Calculated properties

1. free-standing (101) slab of polar orthorhombic (Pca21) Hf$_{0.5}$Zr$_{0.5}$O$_2$ with 4 cation layers, polar axis c, Hf and Zr in alternate planes, bare: r²SCAN on r²SCAN+rVV10 geometries (remark: not checked against measurements; it may have no barrier to the lower form; only metastable) vacuum level at the polarization's positive face minus that at its negative face -0.95 eV
2. unsupported w-GaN(0001) film (P6_3mc, 6 cation layers), 2×2 cell, with 1 × (NH2⁻ added on the positive face and H⁺ added on the negative face) per 35 Å² cell: LDA on r²SCAN+rVV10 geometries (remark: not checked against measurements; unsure, as the film's gap is nearly or fully closed in r2SCAN+rVV10; without spin, though a triplet is lower in r2SCAN+rVV10; it may have no barrier to the lower form; sensitive to the arrangement of H; only metastable) vacuum level at the polarization's positive face minus that at its negative face -2.49 eV